compound; symmetry; functional; result
Pd₅Ge; C2/m, No. 12; r2SCAN, from the Fermi surface; mean plasma frequency 3.57 eV
HfPd₁₅Sn₄; P4/mmm, No. 123; r2SCAN+rVV10; "mass per unit volume 11.85 g cm⁻³; formation energy ΔEcp relative to the most competing phases -1 meV atom⁻¹; cohesive energy per atom 4.97 eV/atom; DOS at the Fermi level 0.17 per eV per atom"